Simulation summary

| compound | space group | theory | remark | mean electron mass [m_e] |
|---|---|---|---|---|
| Zn3V2O8 | P-1 | HISS | - | 2.20 |
| Cs2Na3AgF6 | C2 | TASK | - | 0.80 |
| Rb2NbSeBrCl4 | I4mm | DFT (r2SCAN) | doubtful | 2.14 |
| ordered AlP0.6As0.4 | I-4m2 | DFT-PBEsol | doubtful | 0.36 |
| YHBrI | P63mc | r2SCAN+rVV10 | - | 0.89 |
| Au2CdI4 | P-42m | TASK | - | 0.27 |
| ZnAl2Se3S | Cm | DFT (r2SCAN) | - | 0.23 |
| RbKNa2MgZn3P4 | Cm | DFT-PBEsol | - | 0.13 |
| Ba3SnS4 | Pmm2 | hybrid DFT (HSE06) | - | 0.57 |
| ScInSSe | R3m | DFT (r2SCAN) | - | 0.48 |
| ordered In0.8Al0.2P0.2As0.8 | R3m | r2SCAN+rVV10 | - | 0.05 |
| AlB4N5 | R3m | LMBJ | - | 0.51 |
| Al3AsSb2 | P3m1 | MS0 | - | 0.15 |
| BiSbS2Te | Cm | HSE06+D3(BJ) | - | 0.85 |
| YPSe4 | P-1 | r2SCAN+rVV10 | - | 0.75 |
| K2YSbTe4 | P2/m | DFT (r2SCAN) | doubtful | 0.23 |
| Ca4BiTe2Cl | I4/mmm | GLLB-SC | doubtful | 0.40 |
| CaMgPCl | R-3m | vdW-DF3-opt1 | - | 0.44 |
| NaScSSe | P3m1 | mBEEF | doubtful | 1.35 |
| KNaLiAsS4 | I-4 | DFT (r2SCAN) | - | 0.84 |
| SrSc2HfO6 | R-3 | TM | - | 1.42 |
| ordered Zn0.75Cd0.25S0.5Se0.5 | Cm | optB86b-vdW | - | 0.11 |
| CsK2P | Fm-3m | DFT (LDA) | - | 0.36 |
| NaLiSe | R-3m | DFT (LDA) | - | 0.24 |
| Ba3Sc4O9 | R-3m | TASK | - | 0.91 |
| K2AgF3 | Immm | DFT-PBEsol | - | 0.57 |
| Sr2SbBr | I41/amd | DFT (r2SCAN) | doubtful | 0.40 |
| Ca2ZnAs2 | Cmc21 | DFT-PBEsol | - | 0.31 |
| Cd3HgZn2Se6 | P1 | DFT (r2SCAN) | - | 0.08 |
| ScAl2N3 | Imm2 | mTASK | - | 0.53 |
| BeZn3SeTeS2 | Pmm2 | DFT (r2SCAN) | - | 0.25 |
| BeHgS2 | P-4m2 | DFT-PBEsol | - | 0.16 |